* bare W(110) surface, HfCl4 adsorbed on a full inhibitor layer of pyrrole (bound by pyrrole → C4H4N* + ½ H2; 4.7 per nm²), less one molecule per cell,, 1.48 nm² cell: r²SCAN+rVV10 closest Hf···C contact, Hf of the molecule to C of an inhibitor 2.26 Å, d(Cl_ads–W_surf), shortest 2.73 Å, Δz of the precursor's Hf from the undisturbed layer's top heavy atom, positive above it -0.4 Å, net Bader charge of the adsorbed molecule -0.26 e
* amorphous Al2O3 with 7.2 OH per nm², tetrakis(dimethylamido)hafnium adsorbed on a full inhibitor layer of aniline (bound by aniline + OH* → C6H6N* + H2O; 4.5 per nm²), less one molecule per cell,, 1.11 nm² cell: r²SCAN+rVV10 (remark: one patch of a glass that a learned potential made; the slab has a lower form) closest Hf···C contact, Hf of the molecule to C of an inhibitor 3.83 Å, Δz of the precursor's Hf from the undisturbed layer's top heavy atom, positive above it 2.4 Å, net Bader charge of the adsorbed molecule -0.01 e
* OH-terminated disordered RuO2 layer on Ru(0001) at 3.8 OH/nm², modelling native ruthenium oxide, HfCl4 adsorbed on a full inhibitor layer of aniline (bound by aniline + OH* → C6H6N* + H2O; 3.8 per nm²), 1.57 nm² cell: r²SCAN+rVV10 (remark: one patch of a glass that a learned potential made) closest Hf···C contact, Hf of the molecule to C of an inhibitor 2.77 Å, Δz of the precursor's Hf from the undisturbed layer's top heavy atom, positive above it 0.6 Å, net Bader charge of the adsorbed molecule -0.08 e
* Cu2O(100) surface bearing 5.6 bridging OH groups per nm², representing the native oxide of copper, HfCl4 adsorbed on a full inhibitor layer of aniline (bound by aniline + OH* → C6H6N* + H2O; 4.2 per nm²), 1.43 nm² cell: r²SCAN+rVV10 (remark: the adsorbed precursor has a lower state, perhaps behind a barrier) closest Hf···C contact, Hf of the molecule to C of an inhibitor 2.94 Å, Δz of the precursor's Hf from the undisturbed layer's top heavy atom, positive above it 1.9 Å, net Bader charge of the adsorbed molecule -0.06 e
* a-Si3N4 with an areal density of 4.3 per nm² for NH2 and 4.3 per nm² for NH, HfCl4 adsorbed on a full inhibitor layer of benzotriazole (bound by benzotriazole + NH2* → C6H4N3* + NH3; 3.4 per nm²), 1.16 nm² cell: r²SCAN+rVV10 (remark: one patch of a glass that a learned potential made; the slab has a lower form) closest Hf···C contact, Hf of the molecule to C of an inhibitor 2.93 Å, Δz of the precursor's Hf from the undisturbed layer's top heavy atom, positive above it 0.5 Å, net Bader charge of the adsorbed molecule -0.06 e
* bare Cu(111) surface, HfCl4 adsorbed on a full inhibitor layer of pyridine (bound by pyridine → C5H4N* + ½ H2; 4.7 per nm²), less one molecule per cell,, 1.48 nm² cell: r²SCAN+rVV10 (remark: it binds more strongly between the inhibitors) closest Hf···C contact, Hf of the molecule to C of an inhibitor 2.66 Å, Δz of the precursor's Hf from the undisturbed layer's top heavy atom, positive above it 1.2 Å, net Bader charge of the adsorbed molecule -0.14 e